{"formula": "a-Si₃N₄ slab terminated by NH₂ (4.3 nm⁻²) and NH (4.3 nm⁻²)", "case": "reaction [C4H11N]* + MoCl5 → [C4H11N]·MoCl5 at a full inhibitor layer of butylamine (bound by BuNH2 → C4H11N*; 1.7 per nm²), cell footprint 1.16 nm², gas pressure set to 10 Pa", "xc": "transition-state theory on HSE06-D3(BJ)//r2SCAN+rVV10", "remark": "not checked against measurements; an unconfirmed saddle; its edge-sharing tetrahedra may be unusually reactive; its electronic state is in doubt; one patch of a glass that a learned potential made; the slab has a lower form; with estimated vibrations", "log10 k_fwd (k_fwd in s⁻¹, adsorbed reactant) at 400 °C": -1.2}
{"formula": "amorphous SiO₂ film surface with an areal OH density of 4.1/nm²", "case": "reaction O-H* + Ru(cymene)(chd) → O-Ru(chd)(cymene·H)* (Ru(cymene)(chd) = (1,3-cyclohexadiene)(p-cymene)ruthenium), cell footprint 1.45 nm², gas pressure set to 10 Pa", "xc": "transition-state theory on HSE06-D3(BJ)//r2SCAN+rVV10", "remark": "r2SCAN+rVV10 missed its lab check on sticking probabilities; a lower path may exist; one patch of a glass that a learned potential made; the adsorbed and transition states count from slightly different forms of the surface; the reference surface relaxed to a lower form; the slab has a lower form; with estimated vibrations", "log10 k_fwd (k_fwd in s⁻¹, adsorbed reactant) at 250 °C": -2.7}
{"formula": "amorphous HfO₂ film surface with an areal OH density of 6.7/nm²", "case": "reaction O-H* + Hf(NEtMe)4 → O-Hf(NEtMe)3* + HNEtMe (Hf(NEtMe)4 = tetrakis(ethylmethylamido)hafnium) at a full inhibitor layer of trimethoxy(propyl)silane (bound by Si(nPr)(OMe)3 + H* → SiC5H13O2* + CH4O; 2.5 per nm²), cell footprint 1.19 nm², gas pressure set to 10 Pa", "xc": "transition-state theory on ωB97M-V//r2SCAN+rVV10", "remark": "not checked against measurements; from a constrained structure, not a true saddle; one patch of a glass that a learned potential made; with estimated vibrations", "log10 k_fwd (k_fwd in s⁻¹, adsorbed reactant) at 250 °C": -23.9}
{"formula": "amorphous Al2O3 with 7.2 OH per nm²", "case": "reaction PH3 → PH2* + H*, 1.11 nm² cell, gas at 10 Pa", "xc": "transition-state theory on optB88-vdW//r2SCAN+rVV10", "remark": "r2SCAN+rVV10 missed its lab check on sticking probabilities; includes a surface proton's move; one patch of a glass that a learned potential made; the slab has a lower form; with estimated vibrations", "log10 k_fwd (k_fwd in s⁻¹, adsorbed reactant) at 250 °C": -9.1}